Computed values

| formula | symmetry | functional | result |
|---|---|---|---|
| TiFeIrGa | F-43m | DFT-r2SCAN | lattice constant a 5.956 Å; density 11.50 g/cm³; mean distance to the nearest neighbour 2.579 Å; mean distance from Ga to its 8 nearest neighbours 2.579 Å |
| InCuTiMg | P4mm | DFT-r2SCAN | lattice constant a 3.044 Å; lattice constant c 7.570 Å; density 5.930 g/cm³; mean distance to the nearest neighbour 2.746 Å |